DFT results

Compound	Symmetry	Functional	Result
Ni4La2GeP3	P4mm	r2SCAN	interband ε2 (3 eV) 11; interband ε2 (5 eV) 9.8
ZnPt3B	C2/m	r2SCAN	interband ε2 (3 eV) 13; interband ε2 (5 eV) 7.1
Sc4SbN2S	P-6m2	r2SCAN	interband ε2 (0.5 eV) 19; interband ε2 (0.75 eV) 39; interband ε2 (1 eV) 47; interband ε2 (1.25 eV) 22; interband ε2 (1.5 eV) 13; interband ε2 (2 eV) 7.8
AuRuNb6	Pm-3	r2SCAN	interband ε2 (0.5 eV) 134; interband ε2 (0.75 eV) 73; interband ε2 (1 eV) 64; interband ε2 (1.25 eV) 62; interband ε2 (1.5 eV) 53; interband ε2 (2 eV) 36
In2Ag2Mg	Pmmn	r2SCAN	interband ε2 (3 eV) 9.3; interband ε2 (5 eV) 2.1
Ag4Mg2Sc3	P-3m1	r2SCAN	interband ε2 (3 eV) 8.5; interband ε2 (5 eV) 7.1
Ru2TaP	Cmcm	r2SCAN	interband ε2 (3 eV) 25; interband ε2 (5 eV) 11
GaRhRuY2	Imm2	r2SCAN	interband ε2 (0.5 eV) 42; interband ε2 (0.75 eV) 47; interband ε2 (1 eV) 33; interband ε2 (1.25 eV) 22; interband ε2 (1.5 eV) 21; interband ε2 (2 eV) 15
NbNi5	F-43m	r2SCAN	interband ε2 (0.5 eV) 80; interband ε2 (0.75 eV) 104; interband ε2 (1 eV) 80; interband ε2 (1.25 eV) 56; interband ε2 (1.5 eV) 47; interband ε2 (2 eV) 23
ZrHfCSb	P63mc	r2SCAN	interband ε2 (3 eV) 12; interband ε2 (5 eV) 12
AlMg3Ba2Ge4	P-4m2	r2SCAN	interband ε2 (3 eV) 21; interband ε2 (5 eV) 6.4
Rh2La3CaSi6	P6/mmm	r2SCAN	interband ε2 (0.5 eV) 46; interband ε2 (0.75 eV) 21; interband ε2 (1 eV) 19; interband ε2 (1.25 eV) 18; interband ε2 (1.5 eV) 15; interband ε2 (2 eV) 14